Calculated properties

| compound | space group | case | theory | remark | result |
|---|---|---|---|---|---|
| Nb₂Se | No. 129 | - | optB88-vdW | - | average DOS within approximately ±0.4 eV of the Fermi level 0.616 states/eV per atom |
| MnNi | Pmmn | - | DFT (PBEsol) | - | average DOS within approximately ±0.4 eV of the Fermi level 1.449 states/eV per atom; highest zone-center phonon frequency of the computed cell 337.7 1/cm |
| WF₅ | No. 15 | +2.4% equibiaxial strain in (001) | r2SCAN+rVV10 | - | average DOS within approximately ±0.4 eV of the Fermi level 0.543 states/eV per atom; ΔE vs. the undeformed cell 1.713 meV/atom; average in-plane stress (tensile positive) 0.799 GPa |
| Si₅C₃SnGe | No. 8 | - | OFR2 | - | average DOS within approximately ±0.4 eV of the Fermi level 0.212 states/eV per atom |
| FeNiPd₂P₂ | No. 115 | - | DFT (PBEsol) | - | average DOS within approximately ±0.4 eV of the Fermi level 0.300 states/eV per atom; highest zone-center phonon frequency of the computed cell 450.6 1/cm |
| Mo₃AlCN | No. 164 | at the lattice parameters of Ti₃AlCN | SCAN+rVV10 | - | average DOS within approximately ±0.4 eV of the Fermi level 0.758 states/eV per atom |
| Zn2CdGe3As6 | C2 | - | r2SCAN meta-GGA | - | average DOS within approximately ±0.4 eV of the Fermi level 0.096 states/eV per atom; highest zone-center phonon frequency of the computed cell 278.9 1/cm; energy relative to the composition-weighted average of ZnGeAs₂ and CdGeAs₂ in their P4̄m2 forms 6.616 meV/atom |
| rock-salt InTe | - | - | r2SCAN meta-GGA | - | average DOS within approximately ±0.4 eV of the Fermi level 0.404 states/eV per atom |
| ZrNbN2 | C2/m | - | r2SCAN meta-GGA | - | average DOS within approximately ±0.4 eV of the Fermi level 0.431 states/eV per atom |
| Hf₃Rh₆Zn₂Ga | No. 71 | at 15 GPa | optB88-vdW | - | average DOS within approximately ±0.4 eV of the Fermi level 0.438 states/eV per atom |
| Sc3HfCu2 | P4/mmm | - | r2SCAN meta-GGA | - | average DOS within approximately ±0.4 eV of the Fermi level 0.904 states/eV per atom |
| RhPt₂Cd | No. 12 | - | WC | - | average DOS within approximately ±0.4 eV of the Fermi level 0.845 states/eV per atom |
| SrLi3 | Pm-3m | - | WC | - | average DOS within approximately ±0.4 eV of the Fermi level 0.827 states/eV per atom |
| YAlHfN₂ | No. 12 | - | optB88-vdW | - | average DOS within approximately ±0.4 eV of the Fermi level 0.413 states/eV per atom |
| ordered Zr₀.₂₅Ti₀.₇₅Te₂ | No. 166 | uniaxially strained by -0.5% along [11̄00] | DFT-LDA | doubtful | average DOS within approximately ±0.4 eV of the Fermi level 0.491 states/eV per atom |
| CaLa₂InS | No. 123 | - | HSE06 hybrid DFT | - | average DOS within approximately ±0.4 eV of the Fermi level 0.440 states/eV per atom; highest zone-center phonon frequency of the computed cell 389.8 1/cm |
| HfSnSe₄ | No. 2 | - | HSE06+D3(BJ) | - | average DOS within approximately ±0.4 eV of the Fermi level 0.085 states/eV per atom |
| Zn₂Al | No. 63 | - | r2SCAN meta-GGA | - | average DOS within approximately ±0.4 eV of the Fermi level 0.252 states/eV per atom; highest zone-center phonon frequency of the computed cell 343.7 1/cm |
| Hf₃TaAl₂ | No. 164 | - | rev-vdW-DF2 | - | average DOS within approximately ±0.4 eV of the Fermi level 0.790 states/eV per atom |
| Sr3LaO4 | C2/m | - | SOGGA | - | average DOS within approximately ±0.4 eV of the Fermi level 0.209 states/eV per atom |
| Hf₂NbTe₆ | No. 162 | - | SCAN | - | average DOS within approximately ±0.4 eV of the Fermi level 0.510 states/eV per atom |
| Nb₂Ni₄Al₃Ge₃ | No. 139 | at 20 GPa | DFT-LDA | - | average DOS within approximately ±0.4 eV of the Fermi level 0.333 states/eV per atom |
| CoNiCu₁₀ | No. 12 | - | PBEsol+SOC | - | average DOS within approximately ±0.4 eV of the Fermi level 0.633 states/eV per atom; max. atomic spin moment ms 1.292 μB; maximum absolute local orbital moment 0.135 μB |
| La4Rh4PbSi3 | I4mm | on the lattice of Y4Rh4PbSi3 | DFT-LDA | - | average DOS within approximately ±0.4 eV of the Fermi level 0.841 states/eV per atom |
| YbLu₃Co₈ | No. 115 | - | DFT (PBEsol) | doubtful | average DOS within approximately ±0.4 eV of the Fermi level 1.622 states/eV per atom; energy relative to the composition-weighted average of YbCo₂ and LuCo₂ in their Fd3̄m forms 1.425 meV/atom |
| Cr | Pm-3n | - | LDA (VWN) | - | average DOS within approximately ±0.4 eV of the Fermi level 0.860 states/eV per atom |
| Ag2ZnSiS2Te2 | Fmm2 | - | DFT (PBEsol) | - | average DOS within approximately ±0.4 eV of the Fermi level 0.082 states/eV per atom; modulus of rigidity (Hill average) 17.01 GPa; Hill-averaged Young's modulus 46.49 GPa; highest zone-center phonon frequency of the computed cell 419.2 1/cm; polycrystalline Poisson's ratio ν (Hill average) 0.366; polycrystalline longitudinal elastic wave velocity vl 3.883 km/s |
| Sr7CaP4 | R3m | - | r2SCAN+SOC | - | average DOS within approximately ±0.4 eV of the Fermi level 0.449 states/eV per atom |
| TaAg₂ | No. 63 | - | DFT (PBEsol) | - | average DOS within approximately ±0.4 eV of the Fermi level 0.650 states/eV per atom; modulus of rigidity (Hill average) 49.31 GPa; Hill-averaged Young's modulus 134.3 GPa; highest zone-center phonon frequency of the computed cell 184.9 1/cm; polycrystalline Poisson's ratio ν (Hill average) 0.362; polycrystalline longitudinal elastic wave velocity vl 4.176 km/s |
| TiMo₅Al₂C₄ | No. 156 | - | DFT (PBEsol) | - | average DOS within approximately ±0.4 eV of the Fermi level 0.641 states/eV per atom; modulus of rigidity (Hill average) 117.6 GPa; Hill-averaged Young's modulus 299.9 GPa; elastic tensor component C11 366.4 GPa; elastic tensor component C12 151.3 GPa; elastic tensor component C13 150.1 GPa |
| rock-salt SnSb | - | - | DFT-LDA | - | average DOS within approximately ±0.4 eV of the Fermi level 0.417 states/eV per atom |
| TaCo3Al2 | P4/mmm | - | TM | - | average DOS within approximately ±0.4 eV of the Fermi level 0.539 states/eV per atom |